First-principles data

Ge1 Rh2 Sn3 (Fmm2, no. 42) by BEEF-vdW -> density of states within about 0.2 eV of the Fermi level 0.448 states/eV per atom
Cd4 Hg1 S1 Se4 (R3m, no. 160) by PET-OMat-S (machine-learned potential) (remark: without LO-TO splitting) -> highest zone-center phonon 255 cm⁻¹
Ir2 Zn1 Zr1 (P4/mmm, no. 123), -1.5% biaxial strain in the (110) plane by DFT-r2SCAN -> volume 15.2 Å³ per atom
In5AsSb4 (I-4) by DFT-HSE06 -> formation energy -0.25 eV per atom
Al2 P1 Sb1 (R3m, no. 160), +2.25% uniaxial strain along [0001] by DFT-r2SCAN -> energy relative to the unstrained cell 4.951 meV/atom, uniaxial stress, positive in tension 2.844 GPa
Ba1 Ca1 Cs2 Se4 Zn1 (Cm, no. 8), +3% biaxial strain in the (010) plane by PET-OMAD-S (machine-learned potential) -> volume 36.6 Å³ per atom
Ba2 O6 Ti1 Zr1 (Fm-3m, no. 225), -0.75% uniaxial strain along [111] by rigid-ion Morse (force field) -> energy relative to the unstrained cell 0.634 meV/atom, uniaxial stress, positive in tension -1.962 GPa
Al2 Nb3 Ti1 W2 (I4mm, no. 107) by DFT-PBEsol -> longitudinal speed of sound in a polycrystal 5.566 km/s, transverse speed of sound in a polycrystal 2.981 km/s, elastic Debye temperature 390.5 K
Mg3 Ru1 Sc4 (P4/mmm, no. 123) by DFT-r2SCAN -> formation energy -0.24 eV per atom
Cu1 Pd2 Sn2 (P-3m1, no. 164), on the lattice of Pd2AgSn2 by r2SCAN+SOC -> density of states within about 0.2 eV of the Fermi level 0.301 states/eV per atom
Na1 P1 Se2 (R3m, no. 160) by DFT-PBEsol -> shear modulus (Hill average) 26.64 GPa, Young's modulus (Hill average) 67.64 GPa, elastic constant C11 100.6 GPa, elastic constant C12 29.17 GPa, elastic constant C13 24.84 GPa
rhombohedral BiAlO<sub>3</sub> by DFT-r2SCAN (remark: without LO-TO splitting) -> highest zone-center phonon 743 cm⁻¹
CaSn2 (Cmcm) by DFT-r2SCAN -> formation energy -0.43 eV per atom
TaNiRhZn (I-4m2) by DFT-PBEsol -> elastic constant C13 189.5 GPa, elastic constant C33 337.2 GPa, elastic constant C44 99.84 GPa, Drude plasma energy (along c) 1.141 eV, resistivity times mean free path, ρλ (along c) 86.55 10⁻¹⁶ Ω m², Poisson's ratio (Hill average) 0.364
Co8 W1 (I4/mmm, no. 139) by DFT-PBEsol -> lowest optical phonon at the zone centre (negative if imaginary) 138.7 cm⁻¹
Lu1 Pt2 Si2 (I4/mmm, no. 139) by OFR2 (remark: doubtful: it includes the strain energy of another functional's geometry) -> formation energy -0.96 eV per atom